Q: What does DFT-HSE06 give for Si on the As site adjacent to Zn on the Ga site (SiAs–ZnGa) in zinc-blende GaAs (charge -1, spin 1/2, about C3v symmetry, nucleus: Ga with 4 As at 2.45 to 2.46 Å, 6.18 Å from the atom with the most spin, mean of 3 alike) (remark: the isotropic part lacks core polarization)?
A: The ⁶⁹Ga principal hyperfine coupling constant (smallest in magnitude) is 22.5 MHz, the gallium-69 hyperfine parameter along the principal axis of second-strongest coupling is 22.9 MHz and the ⁶⁹Ga principal hyperfine coupling constant (largest in magnitude) is 38.2 MHz.

Task: estimate the r2SCAN+rVV10 result for the etch step (*N)3SiF + HF(g) → (*N)2SiF2 + *NH (HF breaking the Si-N back bond, with a neighbouring group of the surface as the proton's relay) on amorphous Si3N4 with NH2 and NH surface densities of 4.3 and 4.3 nm⁻² (Si site with initial bond lengths Si-F 1.60 Å and Si-N 1.73, 1.76, 1.78 Å, breaking the 1.78 Å bond, 1.16 nm² cell) (remark: one patch of a glass that a learned potential made; one site of one small amorphous model; the surface is metastable, as it has a lower form).
Answer: zero-point contribution to the activation barrier measured from the adsorbed reactant -0.02 eV, ZPE(TS) − ZPE(separated reactants) 0.04 eV and ZPE correction to E_ads (before reaction) 0.06 eV

Task: estimate the LAK on r2SCAN geometries result for an O atom (bonded to 3 In and 1 Ga; 2.96 Å from the defect) at an O vacancy holding one H (charge -1; as H on metal; the missing O was bonded to 1 In, 1 Ga and 1 Zn; nearest metals In at 1.7 Å, Ga at 1.8 Å, Ga at 2.7 Å, Ga at 3.1 Å and In at 3.7 Å) in amorphous InGaZnO_x (In/Ga/Zn molar ratio 3/2/1) (remark: such values missed their lab check; a learned potential made the glass; metals trap two of the electrons, and in HSE06 such forms are almost never as stable as charge +1; includes a lasting rearrangement of the glass).
Answer: ¹⁷O NMR quadrupolar coupling parameter C_Q -2.26 MHz

Q: What does r2SCAN ΔSCF on r2SCAN+rVV10 geometries give for a surface Zr atom (bonded to 6 O, and to N of the adsorbate; 1.1 Å below the adsorbate-free surface's top heavy atom) beside intact adsorbed NH3 on bare m-ZrO2(-111) surface (at a coverage of 0.75/nm²) (remark: its lab check passed, but had no case like this; its calibration, in a metal, may not carry over; less sure for a transition metal in a compound)?
A: The Zr 3d5/2 binding energy (referenced to the vacuum level of the adsorbate-free surface, calibrated to one measured line) is 186.92 eV.

Q: What does DFT-r2SCAN give for a Ga atom (bonded to 4 O; 3.80 Å from the defect) at an O vacancy holding one H (charge +1; as H on metal; the missing O was bonded to 3 Ga and 1 Zn; nearest metals Ga at 1.7 Å, Ga at 2.1 Å, Ga at 2.3 Å, Zn at 2.8 Å and Ga at 3.5 Å) in amorphous Ga-Zn oxide (Ga:Zn = 5:1) (remark: such values missed their lab check; a learned potential made the glass)?
A: The gallium-71 quadrupolar coupling C_Q is -18.6 MHz and the EFG asymmetry parameter η is 0.53.

Q: What does r2SCAN+rVV10 give for the reaction TaCl5 → TaCl4* + Cl* (dissociative adsorption) on clean Si(100) p(2×2) with buckled dimers (1.18 nm² supercell) (remark: its k-points omit Γ, so the gap may be too wide)?
A: The calculated band gap of the thin slab before the reaction step (surface states included) is 0.44 eV and the calculated gap between the highest occupied and lowest unoccupied levels of the thin slab bearing the adsorbed products (surface states included) is 0.25 eV.

Q: What does rev-vdW-DF2 give for NH adsorbed on the Al/Cu-terminated (001) surface of η2-CuAl, indexed with b < c < a?
A: The net Bader charge of the adsorbate is -1.49 e, the work-function difference between the surface with and without the adsorbate, one adsorbate per 1.23 nm² is 0.05 eV and the harmonic ν_max of the adsorbate is 3384 1/cm.

Task: estimate the DD-PBE0 on HSE06 geometries result for Al on the Si site adjacent to N on the O site (AlSi–NO) in zircon-type ZrSiO4 (charge +3, spin 1/2, about C1 symmetry, nucleus: Si with 4 O at 1.62 to 1.64 Å, 3.04 Å from the atom with the most spin).
Answer: atomic spin population (Voronoi partitioning) 0.001 electrons

Task: estimate the RPBE//rev-vdW-DF2 result for the reaction HCOOH* → HCOO* + H* on Ru(10-15) precovered with 1.2 dmpd per nm² (1.69 nm² cell, dmpd: 2,4-dimethylpentadienyl) (remark: any barrier to entering the layer is left out).
Answer: apparent activation energy relative to the gas-phase reactant -0.22 eV

Task: estimate the transition-state theory on RPBE with r2SCAN+rVV10's prefactor result for a single B adatom on Cu(111) (remark: the same calculation in r2SCAN+rVV10 missed its lab check on barriers).
Answer: jump rate per path along the easiest diffusion direction at 25 °C 2.3e+11 s⁻¹ and jump rate per path along the easiest diffusion direction at 100 °C 4.7e+11 s⁻¹

Q: What does DFT-r2SCAN give for a hydroxyl's H at interstitial H (charge -1; with two electrons trapped on metals) in amorphous In-Zn-O with In:Zn = 5:1 (remark: such values missed their lab check, which had only other elements; a learned potential made the glass; most sites may ionize in a larger cell; some sites aren't minima in HSE06; most sites include a lasting rearrangement of the glass; most sites are probably less stable than at charge +1)?
A: The site-averaged ²H NMR quadrupolar coupling magnitude C_Q (4 sites whose oxygen is bonded to 1 indium and 1 zinc neighbours) is 0.230 MHz.

Task: estimate the r2SCAN+rVV10 result for Pd on Zn's site in MgZnSe2 (space group P-4m2) (an ordered alloy).
Answer: palladium Bader net charge at a total defect charge of +1 0.37 e, palladium Bader net charge at a total defect charge of 0 0.31 e, palladium Bader net charge at a total defect charge of -1 0.13 e and palladium Bader net charge at a total defect charge of -2 -0.31 e

Q: What does r2SCAN+rVV10//rev-vdW-DF2 give for the reaction RuCl2(CO)3* + AlCl3* → RuCl(CO)3* + AlCl4* on Al/Ru-terminated RuAl(110) (remark: this method puts whole depositions too far uphill; the slab's lower magnetic state isn't used)?
A: The ΔrE for separately adsorbed species is -0.19 eV.

Task: estimate the PBE0-D3(BJ)/SMD//B3LYP-D4 result for the aqueous cleavage of the Si-Si bond of SiF3-SiH2OH (a cluster model of silicon) by F⁻ (3 further explicit waters, etchant at 1 mol/L, associative path) (remark: this method missed its lab check; the change with temperature is unreliable).
Answer: log10 of the Eyring rate constant per bond (s⁻¹) at 80 °C and 1 M etchant -0.8

Q: What does DFT-r2SCAN give for interstitial H adjacent to interstitial O (H_i–O_i) in monoclinic HfO2 (net magnetization 1 μB (q = +2), 0 μB (q = +1), metastable geometry for q = +1) (remark: the pair isn't bound at some charges; one charge is only metastable)?
A: The ΔQ in the one-dimensional configuration coordinate diagram (+2/+1) is 6.40 amu^½ Å and the maximum atomic displacement between charge states +2 and +1 is 0.86 Å.

Q: What does DLPNO-CCSD(T)/CBS//B3LYP-D4 plus ωB97M-V/SMD solvation give for the HF2⁻ etching of the Si-H bond of the Si(CH3)3-H cluster (model for H-rich SiC or SiCO) in water (3 additional explicit water molecules, 1 M etchant, direct pathway without adduct formation) (remark: this method missed its lab check)?
A: The free energy of the pre-reaction complex with respect to the isolated reactants at 25 °C is 28.5 kJ mol⁻¹, the free energy change at 25 °C from the separate reactants to the transition state for Si-F bond making, Si-H bond breaking and H transfer is 103.4 kJ mol⁻¹ and the ΔG(separated reactants → product complex) at 25 °C is -57.8 kJ mol⁻¹.

Q: What does DFT-HSE06 give for an extra F atom at the dangling bond of a C atom bound to three Si atoms in the vicinity of the SiO2/4H-SiC(11-20) interface (0.9 Å from interface 2, 4H-SiC side) (remark: one site in one model; the passivant doesn't stay bonded at the defect; the defect moves or rebonds away from this site; its rebonding leaves an atom further out short of a bond; its depth differs with its charge)?
A: The net magnetic moment (spin only) in charge state -2 is 0.00 Bohr magnetons, the distance from the F atom to its nearest bonded neighbor, Si, in the -2 charge state is 1.613 Å and the net atomic charge on the F atom from IAO population analysis, charge state -2 is -0.56 e.

Task: estimate the LC-ωPBE-D3(BJ)/SMD//B3LYP-D4 result for the aqueous cleavage of the Ge-Si bond of GeH(SiH3)(OH)-SiH3 (a cluster model of SiGe) by OH⁻ with N(CH3)4⁺ (3 further explicit waters, etchant at 1 mol/L, its parts already together, an alternative to the lowest path found, associative path) (remark: this method missed its lab check; the vibrations don't confirm a saddle; ωB97M-V's barriers for Ge and SiGe are far above those from measured etch rates).
Answer: Gibbs free energy of activation ΔG‡ at 25 °C for the greatest climb from the reactants or any previously reached minimum 94.2 kJ mol⁻¹

Task: estimate the rev-vdW-DF2 result for SiF3 on the mixed cobalt/silicon-terminated CoSi2 (110) surface (remark: this method missed its lab check).
Answer: formation energy relative to HF(g), SiH4(g) and H2(g) -4.61 eV

Task: estimate the DFT-r2SCAN result for B on the Ga site adjacent to interstitial N (B_Ga–N_i) in alpha-GaN (charge +3, Cs symmetry, local vibrational mode: the 13th highest of 13, in a phonon gap).
Answer: mode KE fraction on an N neighbour at 1.32 Å from the defect N (higher value of 2 such neighbours) 0.18, E_kin(atom)/E_kin(mode) for N at 1.32 Å from the defect N (smaller ratio of 2 such atoms) 0.16, fractional contribution to the kinetic energy of the mode from one nitrogen atom located 1.46 Å from the defect boron 0.11, fractional contribution to the kinetic energy of the mode from one nitrogen atom located 1.45 Å from the defect boron 0.09 and KE(defect B)/KE(mode) 0.08

Task: estimate the transition-state theory with Eckart tunneling on ωB97M-V//ωB97X-D3(BJ) result for the gas-phase silylation Cu(dmap)2 + Si2H6 → Cu(SiH3)(dmap) + SiH3OCH(CH2N(CH3)2)(CH3) (dmap: 1-dimethylamino-2-propoxide) (remark: not checked against measurements).
Answer: log10 of the fraction of collisions leading to reaction at 100 °C (high-pressure limit) -11.4, log10 of the fraction of collisions leading to reaction at 200 °C (high-pressure limit) -10.3, log10 of the fraction of collisions leading to reaction at 300 °C (high-pressure limit) -9.6 and log10 of the fraction of collisions leading to reaction at 400 °C (high-pressure limit) -9.1

Task: estimate the HSE06 ΔSCF on r2SCAN geometries result for an O atom (neighbours Ga at 1.79 Å (which has 4 O), Ga at 1.89 Å (3 O), Ga at 2.00 Å (5 O); 2.77 Å from the defect) at an O vacancy with one H 3.0 Å away (charge +1; as H on metal; the missing O was bonded to 2 In and 2 Ga; the metals nearest to the vacant site are In at 2.2 Å, Ga at 2.4 Å, Ga at 2.4 Å, In at 2.8 Å and Ga at 3.4 Å) in amorphous In-Ga-O with In:Ga = 1:1 (remark: not checked against measurements; a learned potential made the glass; without the cell's charged background, about 0.2 eV higher per unit of positive charge).
Answer: EB(O 1s) − ⟨EB(O 1s, defect-free film)⟩ 0.49 eV

Q: What does optB88-vdW//rev-vdW-DF2 give for ring fragment cyclo[C(CHCH2)CCHCHCH] adsorbed on the Al-terminated NiAl(100) facet (remark: the same calculation in rev-vdW-DF2 missed its lab check)?
A: The formation energy relative to CH4(g) and H2(g) is 5.75 eV.

Q: What does PBEsol ΔSCF on r2SCAN+rVV10 geometries give for a W atom (in Cl2OW; bonded to O and 2 Cl, and to 2 O of the surface) of reacted WOCl4 (split into Cl2OW (on Al and O) and 2 × Cl (on Al)) on pristine α-Al2O3(0001) (at a coverage of 0.73/nm²) (remark: not checked against measurements; other products may be lower; less sure, as electrons probably drifted into a level that the hole pulls down; less sure for a transition metal in a compound)?
A: The W 4f7/2 BE relative to that of W coordinated to O and 4 Cl in WOCl4 vapor is -2.10 eV.

Task: estimate the DFT-r2SCAN result for an O atom (bonded to 4 In; 3.79 Å from the defect) at interstitial H (charge -1; as a hydroxyl; nearest metals Ga at 2.4 Å, In at 2.6 Å, In at 2.7 Å, In at 2.7 Å and In at 3.2 Å) in amorphous InGaZnO_x (In/Ga/Zn molar ratio 10/1/1) (remark: such values missed their lab check; a learned potential made the glass; metals trap two of the electrons, and in HSE06 such forms are almost never as stable as charge +1; includes a lasting rearrangement of the glass).
Answer: ¹⁷O NMR quadrupolar coupling parameter C_Q 1.32 MHz and EFG asymmetry parameter η 0.38

Q: What does LAK on r2SCAN geometries give for a Ga atom (bonded to 4 O; 3.20 Å from the defect) at an O vacancy holding two H (charge 0; as two H on metals; the missing O was bonded to 2 Ga and 2 Zn; nearest metals Zn at 1.7 Å, Ga at 2.0 Å, Ga at 2.2 Å, Zn at 2.4 Å and Zn at 3.5 Å) in amorphous Ga-Zn-O with Ga:Zn = 2:1 (remark: such values missed their lab check; a learned potential made the glass)?
A: The gallium-71 quadrupolar coupling C_Q is 16.3 MHz.

Task: estimate the DFT-PBEsol result for the band of the Si-O stretch of OH bonded to Si (mixed with the bend of OH bonded to Si; motion of the slab's own bonds; the lower in wavenumber of 2 such; one mode per cell) at the reacting site after the step O-H* + HfCl4 → O-HfCl3* + HCl on α-quartz SiO2(0001) with 9.7 geminal silanols per nm² (1.4 nm² cell) (remark: the product may have lower forms).
Answer: d_avg of the bonds involved in the stretching mode 1.650 Å

Task: estimate the DFT-r2SCAN result for an O atom (bonded to 4 Zn; 2.79 Å from the defect) at an O vacancy holding one H (charge +1; as H on metal; the missing O was bonded to 2 In and 2 Zn; nearest metals In at 1.8 Å, In at 2.1 Å, Zn at 2.4 Å, Zn at 2.7 Å and Zn at 2.9 Å) in amorphous In-Ga-Zn oxide (In:Ga:Zn = 5:1:6) (remark: such values missed their lab check; a learned potential made the glass; includes a lasting rearrangement of the glass).
Answer: ¹⁷O NMR quadrupolar coupling parameter C_Q 1.82 MHz and EFG asymmetry parameter η 0.40

Q: What does PBEsol on r2SCAN geometries give for Cd on the Ni site (CdNi) in Ni3Si (space group No. 221) (chemical potentials bounded by the elemental phases or spontaneous vacancy formation, competing compounds not considered) (remark: not checked against measurements)?
A: The heat of solution of bulk cadmium at the Ni-rich limit is 2.05 eV and the heat of solution of bulk cadmium at the Si-rich limit is 1.34 eV.

Q: What does r2SCAN+rVV10 give for the etch step (*NH)2(*O)Si(OH) + H2O(g) + H2O(g) → (*NH)2Si(OH)2 + *OH + H2O(g) (H2O breaking the Si-O back bond, with a second H2O as the proton's relay) on amorphous Si2N2O with 1.7 NH2, 3.4 OH and 3.4 NH per nm² (at the Si that starts bonded to O at 1.62, O at 1.66, N at 1.70 and N at 1.73 Å, whose 1.66 Å bond breaks, 1.18 nm² cell) (remark: one patch of a glass that a learned potential made; one site of one small amorphous model; the surface is metastable, as it has a lower form)?
A: The zero-point contribution to the activation barrier measured from the adsorbed reactant is -0.07 eV, the ZPE(TS) − ZPE(separated reactants) is 0.14 eV and the zero-point vibrational energy (ZPVE) correction to the coadsorption energy of the two unreacted molecules is 0.22 eV.

Q: What does DFT-r2SCAN give for Zn2SnO4 (P4122) with Ga on 6.25% of the Zn sites (1.5×10²¹ cm⁻³) (periodic array of neutral dopants, site beside 6 O, at the undoped r2SCAN lattice, site symmetry 2, no spin-orbit coupling) (remark: not checked against measurements; another form is close in energy, and other methods may prefer it)?
A: The Fermi energy referenced to the CBM (RBA, dopant-free host, same electron density) is 1.380 eV and the Fermi-level density of states N(EF) for the same number of electrons in rigid host bands is 2.2e+21 per eV per cm³.

Q: What does PBEsol on r2SCAN+rVV10 geometries give for the short-circuited TiN(111)/Pca2_1-Hf0.5Zr0.5O2(001)/TiN(111) heterostructure with each electrode terminated by its N plane (ordered alloy slab spanning 8 cation planes, NaCl-structure TiN constrained to the film's in-plane lattice, one domain, abrupt interfaces, 1/2 extra oxygen per outermost cation at the top interface, P referenced to cubic fluorite and pointing away from that interface) (remark: not checked against measurements; an electrode reconstructed)?
A: The out-of-plane electric field in the film (negative when opposite to the polarization) is 6.8 MV/cm.